Computed values

## CrGeTe3 in R-3
r²SCAN+rVV10 results
Cr RMS displacement per axis at 298 K: 0.102 angstrom
Ge RMS displacement per axis at 298 K: 0.109 angstrom
Te RMS displacement per axis at 298 K: 0.106 angstrom